{"compound": "MoNbTaZrS₈", "space_group": "No. 25", "method": "vdW-DF-C09", "remark": "doubtful: it includes the strain energy of another functional's geometry", "enthalpy of mixing ΔH_mix from the Pmm2 end members ZrTa₂MoS₈ and ZrNb₂MoS₈ [meV atom⁻¹]": 1.912}
{"compound": "AuCuCs₂I₆", "space_group": "No. 139", "method": "DFT-PBEsol", "Debye temperature Θ_D from the average sound velocity [K]": 104.9}
{"compound": "ZrTiNbN3", "space_group": "I4mm", "method": "PET-OMat-S (machine-learned potential)", "G_Hill [GPa]": 111.8, "aggregate Young's modulus Y (VRH) [GPa]": 291.1, "elastic stiffness c11 [GPa]": 436.1, "elastic stiffness c12 [GPa]": 223.1, "elastic stiffness c13 [GPa]": 124.1, "elastic stiffness c33 [GPa]": 412.6}
{"compound": "V2Se", "space_group": "P4/nmm", "method": "r²SCAN+D3(BJ)", "N(E) within ~0.2 eV of E_F [states/eV per atom]": 0.775}